Within DFT-PBE, MoMn in R-3m (remark: not the ground state; doubtful) is found to have an energy relative to the Cmmm structure of 229.5 meV/atom.